{"formula": "Co(IO₃)₃", "sg": "P6₃", "xc": "r2SCAN, static, by perturbation theory", "powder's static d [pm/V]": 13.82, "largest static d for like polarisations [pm/V]": 16.62}
{"formula": "Li2SiO3", "sg": "C2221", "xc": "r2SCAN, static, by perturbation theory", "powder's static d [pm/V]": 0.22, "largest static d for like polarisations [pm/V]": 0.30}
{"formula": "Na2ZnSnS4", "sg": "I-4", "xc": "r2SCAN, static, by perturbation theory", "powder's static d [pm/V]": 10.73, "largest static d for like polarisations [pm/V]": 14.66}